Computed values

Ga7InAsP7 (Pm) (intermediate pair configuration) was studied in r2SCAN meta-GGA (remark: doubtful: the cells may differ in a second way, such as a distortion that only some of them made, so their differences needn't come from the stated change), where its interaction energy of the pair (negative for attraction) equals 0.096 eV.